Computed values

C2H8ZnN2O4Te2 [P21/c] (at 8 GPa) was studied in rVV10 (remark: doubtful: the cell isn't fully relaxed), where its hole mass (harmonic mean over directions) equals 0.843 m_e.